DFT results

DFT (r2SCAN) gives a Ga atom (bonded to 4 O; 3.96 Å from the defect) at an O vacancy (charge +2; the missing O was bonded to 3 Ga; nearest metals Ga at 2.2 Å, Ga at 2.5 Å, Ga at 2.5 Å, Ga at 3.0 Å and Ga at 3.6 Å) in am-Ga₂O₃ (remark: not checked against measurements; a learned potential made the glass; without the cell's charged background, about 0.2 eV higher per unit of positive charge; with the core hole its sign may differ) an initial-state Ga 1s core-level binding energy shift relative to the Ga average in the defect-free film of 0.04 eV and an initial-state Ga 1s core-level shift (CLS) from the same atom's binding energy in the pristine structure of -0.08 eV.